{"compound": "Si₃Ge:N (P-4m2, [N] = 2.5×10²⁰ cm⁻³, 2.08% of Ge sites)", "system": "ordered alloy, charge-neutral dopants repeated periodically, cell at the pristine-host r2SCAN lattice, dopant site symmetry m (Cs), spin-orbit omitted", "method": "LAK on r²SCAN geometries", "remark": "not checked against measurements; another form is close in energy, and other methods may prefer it", "atom-projected weight of N at the conduction band edge E_C [%]": 3.1, "difference in conduction band edge energy between spin channels (minority minus majority) [eV]": -0.111}